DFT results

| crystal | theory | remark | E_segr vs the solute in its ground-state site in bulk Cu (<0 = bound) [eV] |
|---|---|---|---|
| diffusion of C along the boundary of a Σ7 (321)[-111] symmetric tilt bicrystal of fcc Cu | DFT-PBEsol | the same calculation in r2SCAN missed its lab check | -0.74 |